MACE-MPA-0 (machine-learned potential) run on Nb7W [Im-3m, #229] finished: volume = 17.9 Å³/atom
rev-vdW-DF2 run on GeBi2S2Te2 [R3m, #160], isolated sheet, 2 ML (remark: doubtful) finished: work function = 5.52 eV
PBE run on CrO2, (100) film, about 9 Å thick, with Se for the outermost O finished: magnetic moment = 0.70 μB/atom
PBE run on HfZrTiN3 [P3m1, #156], neutral vacancy on the N sublattice (next to 3 Ti and 3 Zr), 24-atom supercell finished: density of states within about 0.4 eV of the Fermi level = 0.377 states/eV per atom